Computed values

We ran HSE06 on an O vacancy with 2 La in place of 2 Hf beside it near the interface of amorphous HfO2 on amorphous SiO2 (1.2 Å into the amorphous HfO2 from interface 1) (remark: one site in one model; shallow levels aren't counted; a nearby site is lower; a lower state of another sort isn't counted) and found that its energetically favored charge state with the Fermi level at the top of the valence band of amorphous HfO2 is 0.00 e and its q(EF = E_CBM), a-HfO2 is -2 e.